Calculated properties

DFT-PBEsol gives Co3Cu3Sn2 (Pmm2) (+1.2% uniaxial strain along [100]) a magnetic moment per atom of 0.31 μB/atom.
RPBE gives Co₂InLiO₄ (C2/m) a magnetic moment per atom of 0.75 μB/atom.
PBE+D3(BJ) predicts that WVSSe₃ (P3m1) ((0001) in-plane biaxial strain of +3%) has a magnetic moment per atom of 0.15 μB/atom.
AM05 gives Al₂PtCo₂Ni (P4̄m2) a magnetic moment per atom of 0.62 μB/atom.